## wurtzite-type AlN containing Zr at 12.5% of cation sites and charge-balancing cation vacancies at 4.17% of cation sites, fully relaxed, single Al40Zr6N48 SQS
HSE06 results
remark: the same calculation in r2SCAN+rVV10 missed its lab check
square of the thickness-mode electromechanical coupling factor k_t: 15.4 %

## Sr/Si co-substituted wurtzite GaN with cation-site fractions of 8.33% Sr and 8.33% Si, fully relaxed, single Ga40Sr4Si4N48 SQS
PBEsol results
remark: not checked against measurements
square of the thickness-mode electromechanical coupling factor k_t: 2.5 %

## Ca/Hf co-substituted wurtzite GaN with cation-site fractions of 16.7% Ca and 16.7% Hf, (0001)-oriented film at +2% biaxial strain, single Ga32Ca8Hf8N48 special quasirandom structure
LDA results
remark: not checked against measurements
square of the thickness-mode electromechanical coupling factor k_t: 14.7 %

## boron-doped wurtzite AlN, 16.7% of cation sites, column-ordered along the c direction, fully relaxed Al40B8N48 supercell
r²SCAN+rVV10 results
remark: this method missed its lab check
square of the thickness-mode electromechanical coupling factor k_t: 5.7 %

## wurtzite Al0.75Sc0.25N with Ti on 8.33% of the cation sites and C on 8.33% of the anion sites, fully relaxed, single Al32Sc12Ti4C4N44 SQS
r2SCAN results
remark: the same calculation in r2SCAN+rVV10 missed its lab check
square of the thickness-mode electromechanical coupling factor k_t: 18.0 %

## Mg-doped wurtzite ZnO with Mg on 58.3% of cation sites, fully relaxed, single Mg28Zn20O48 SQS
LDA results
remark: not checked against measurements
square of the thickness-mode electromechanical coupling factor k_t: 17.9 %

## Zn/Ta co-substituted wurtzite GaN with cation-site fractions of 4.17% Zn and 2.08% Ta, fully relaxed, single Ga45Zn2TaN48 SQS
HSE06 results
remark: not checked against measurements
square of the thickness-mode electromechanical coupling factor k_t: 1.7 %

## scandium-doped wurtzite AlN, 16.7% of cation sites, column-ordered along the c direction, fully relaxed Al40Sc8N48 supercell
LDA results
remark: the same calculation in r2SCAN+rVV10 missed its lab check
square of the thickness-mode electromechanical coupling factor k_t: 14.2 %

## Fe-doped wurtzite GaN with Fe on 8.33% of cation sites, fully relaxed, single Ga44Fe4N48 SQS
PBEsol results
remark: not checked against measurements; the gap is narrow, which makes responses unsure
square of the thickness-mode electromechanical coupling factor k_t: 1.4 %

## Sc-doped wurtzite GaN with Sc on 41.7% of cation sites, (0001)-oriented film at 0% biaxial strain, single Ga28Sc20N48 special quasirandom structure
r2SCAN results
remark: not checked against measurements
square of the thickness-mode electromechanical coupling factor k_t: 12.1 %

## Ca/Hf co-substituted wurtzite AlN with cation-site fractions of 8.33% Ca and 8.33% Hf, (0001)-oriented film at -2% biaxial strain, single Al40Ca4Hf4N48 special quasirandom structure
PBEsol results
remark: the same calculation in r2SCAN+rVV10 missed its lab check
square of the thickness-mode electromechanical coupling factor k_t: 5.4 %

## wurtzite ZnO with Al on 8.33% of the cation sites and compensating vacancies on 4.17% of the cation sites, stress-free, one quasi-random Zn42Al4O48 cell
HSE06 results
remark: not checked against measurements
square of the thickness-mode electromechanical coupling factor k_t: 7.9 %